Calculated properties

At the CCSD(T) with measured sublimation enthalpies level, the net reaction PtF6(gas) + 3 SiH(CH3)3(gas) → Pt(solid) + 3 SiF(CH3)3(gas) + 3 HF(gas) shows a reaction enthalpy at 298 K of -15.89 eV.